DFT results

compound	case	theory	shortest bond from adsorbate C to surface Ru [Å]	C-C bond length within the adsorbate [Å]	C-H bond length within the adsorbate [Å]
CHC adsorbed on Ru(0001) with an O precoverage of 9.8 nm⁻²	supercell area of 1.02 nm²	rev-vdW-DF2	1.97	1.35	1.09